Al2UO6 (P-31m), temperature: 300
functional: Boltzmann equation in PBEsol
mean κL at 300 K (BTE, PBEsol): 20.82 W/mK

WOCl4 (I4)
functional: r²SCAN
electronic part of the relative permittivity (εel): 3.94